Simulation summary

optB88-vdW//rev-vdW-DF2 run on CH2CCHCCH2(ads) → CH2CCHCCH(ads) + H(ads) on Al/Cu-terminated η2-CuAl(001) in the b < c < a axis setting (remark: not checked against measurements) finished: reaction energy (each species adsorbed separately) = 0.45 eV
LAK on r2SCAN geometries run on amorphous mixed oxide of indium, gallium and zinc in the atomic proportions 1:1:4, Zn atom (bonded to 4 O; to 5 O without the defect; 2.56 Å from the defect) at an O vacancy (charge 0; the missing O was bonded to 1 In, 1 Ga and 2 Zn; nearest metals Ga at 1.6 Å, Zn at 1.7 Å, In at 2.1 Å, Zn at 2.6 Å and Ga at 3.3 Å) (remark: such values missed their lab check; a learned potential made the glass) finished: quadrupole coupling C_Q of ⁶⁷Zn = 27.7 MHz
harmonic transition-state theory on optB88-vdW//rev-vdW-DF2 run on reaction AlH3(N(CH3)3)* → AlH3* + N(CH3)3* on Ir(111) precovered with 3.1 acac per nm², 1.61 nm² cell, acac: acetylacetonate (remark: the same calculation in rev-vdW-DF2 missed its lab check on clean surfaces' barriers; a bond is so stretched that an adsorbate may be little more than its pieces; the layer rearranges into a higher form than its reference, and a lower one may exist; an adsorbed state may be short-lived; it may split as it lands; the layer has a lower arrangement that the search missed; the barrier may be far too high, as the path may not begin at the reactant's lowest pose; the search may have missed a lower arrangement of the layer; only an estimate, as no saddle converged; may be too fast, as any rise to the separated fragments isn't counted) finished: log10 of the forward rate constant in s⁻¹ (200 °C) = -1.0, log10 of the forward rate constant in s⁻¹ (300 °C) = 1.8, log10 of the forward rate constant in s⁻¹ (400 °C) = 3.7
HSE06 on r2SCAN geometries run on amorphous mixed oxide of indium, gallium and zinc in the atomic proportions 10:1:1, O atom (bonded to 4 In at 2.15 to 2.33 Å), sample 6, generated by quenching, no defect introduced (remark: such values missed their lab check; a learned potential made the glass) finished: quadrupole coupling C_Q of ¹⁷O = -1.67 MHz
DFT (r2SCAN) run on Si-I, Al_Si-O_i associate, spin magnetic moments of 1 and 0 μB in charge states 0 and -1, respectively (remark: one charge is never the lowest (negative U); such values missed their lab check) finished: relaxation energy (charge -1, from the geometry of charge 0) = 0.10 eV
rev-vdW-DF2 run on reaction Al(CH3CH(CH2)CH3)(Me-amd)* → Al(CH3CH(CH2)CH3)* + Me-amd* on Al-terminated NiAl(100), Me-amd: N,N'-dimethylacetamidinate (remark: this method missed its lab check; DFT didn't follow the whole path) finished: activation barrier from the adsorbed reactant = 0.80 eV
HSE06 (partly with r2SCAN force constants) + T-matrix run on cubic BAs (space group F-43m, no. 216), H_As, uncharged defect, hydrogen relaxed away from the ideal site (remark: not checked against measurements; from a small supercell, whose images affect the defect strongly) finished: lowest resonant phonon-scattering frequency (sharp or broad, from the scattering phase shifts) = 7.1 THz
PBEsol on HSE06 geometries run on HfZrO4 (space group Pc, no. 7), Al_Zr-Ta_Hf associate, polar orthorhombic phase, Hf and Zr in alternate (001) planes, charge -1, spin 1/2, about C1 symmetry, nucleus: Hf with 7 O at 2.04 to 2.25 Å, 3.49 Å from the atom with the most spin (remark: hardly checked against measurements for such a metal; the isotropic part lacks core polarization) finished: isotropic ¹⁷⁷Hf hyperfine coupling a = 19.6 MHz, axial ¹⁷⁷Hf hyperfine coupling b (A∥ = a + 2b) = 0.43 MHz
r2SCAN with HSE06 band edges run on anatase TiO2, Y_Ti (remark: such peaks were too low in GaN; this method missed its lab check on levels) finished: emission peak if radiative (electron capture at charge 0) = 1.42 eV
r2SCAN+rVV10 run on a free-standing (001) film of 6 cation layers cut from antipolar orthorhombic (Pbca) HfO2, indexed on a 10.0 × 5.2 × 5.0 Å cell, bare, doped with 1 Al for Hf and 1 interstitial H per 52 Å² cell, dopants in the outermost cation layer (remark: not checked against measurements; the k-mesh can miss a band edge) finished: ionisation energy (face near the dopants) = 6.10 eV, ionisation energy (far face) = 7.09 eV, electron affinity (face near the dopants) = 2.36 eV, electron affinity (far face) = 3.35 eV, calculated band gap (counting any surface states) = 3.73 eV
B3LYP-D4/C-PCM run on second transition state in the aqueous oxidation of the Si-H bond of Si(SiH3)2(OH)-H (a cluster model of silicon) by ClO⁻, 3 further explicit waters, etchant at 1 mol/L, multistep oxidation; at this point: H-O forms, Si-H breaks and O-Cl breaks finished: Si-H distance (bond to the leaving group) = 1.574 Å, magnitude of the imaginary frequency = 421 cm-1
optB86b-vdW on r2SCAN geometries run on OsAl (space group Pm-3m, no. 221), vacancy-mediated migration of tantalum, initial configuration Ta on Os site plus V(Os), ground-state pair has Ta shifted to the Al site (remark: not checked against measurements; an upper bound; activation energies built on it missed their lab check) finished: migration barrier (in all three dimensions) = 3.44 eV, top of the highest hop in which the guest moves (above the lowest guest-vacancy pair) = 2.27 eV
PBEsol on rescaled r2SCAN geometries run on TiSi2 (space group Cmcm, no. 63), (100) cleavage, C49 structure (a < c < b), atoms of the cut plane divided between the halves, one face ending in 1 Ti and 1 Si per cell, the other in 1 Ti and 3 Si per cell (remark: not checked against measurements; this cut was chosen for its relaxed work, and a flat one may break fewer bonds) finished: rigid work of separation (both faces together, unrelaxed) = 4.85 J/m², peak traction (in rigid separation, estimated at r2SCAN's peak opening) = 31.5 GPa
rev-vdW-DF2 run on decomposition of Si3H8* to SiH3SiH2SiH2* + H* on Ru/Si-terminated RuSi(110) in the CsCl structure type, preloaded with 12.3 F/nm², simulation cell of 0.97 nm² in the surface plane (remark: this method missed its lab check on clean surfaces' barriers; the surface itself rearranges; the layer rearranges into a lower form than its reference; an adsorbed state may be short-lived; it may split as it lands; the layer has a lower arrangement that the search missed; counts from the reactant's rearranged layer; may include a further rebuilding of the surface) finished: activation barrier from the adsorbed reactant = 0.43 eV
ωB97M-V/SMD//B3LYP-D4 run on Zr-N cleavage by aqueous HF2⁻ etchant on surface-oxidized Zr nitride (surface cluster model Zr(OH)3-NHZr(OH)3), plus 3 explicit H2O, etchant conc. 1 M, route beginning with attachment of the incoming group to the metal (remark: this method missed its lab check; the metal has fewer neighbors than in many solids, so may react far more easily than its film; the metal may hold too few waters; ωB97M-V's barriers on metals are below measured ones; forms with a further bridge, which can be much lower, were left out) finished: Gibbs energy barrier at 25 °C (largest rise from the reactants or any minimum reached first) = 65.0 kJ/mol, log10 of the Eyring rate per bond in s⁻¹ (25 °C, 1 mol/L of etchant) = 1.4
CCSD(T)//ωB97X-D3(BJ) run on electron-impact ionization of gaseous SiCl2(py) with loss of a neutral Cl atom, giving the SiCl(py)⁺ cation and 2 outgoing electrons, py: pyridine (remark: not checked against measurements) finished: thermochemical threshold energy at 0 K = 9.96 eV